Calculated properties

Task: estimate the HSE06 hybrid DFT result for Co on Mg's site in MgO (space group Fm-3m) (charge +2, spin 1/2, about D3d symmetry, nucleus: Mg with 6 O at 2.07 to 2.13 Å, 2.99 Å from the atom with the most spin, mean of 12 alike) (remark: the isotropic part lacks core polarization).
Answer: principal ²⁵Mg hyperfine value (smallest in size) -0.36 MHz, principal ²⁵Mg hyperfine value (middle in size) -0.40 MHz and principal ²⁵Mg hyperfine value (largest in size) -1.10 MHz